compound  space group  theory  calculated smallest direct band-gap energy E_g,dir [eV]
TlGdSe₂  #166  hybrid DFT (HSE06)  1.88
Cu₂SiSe₂S  #36  hybrid DFT (HSE06)  2.10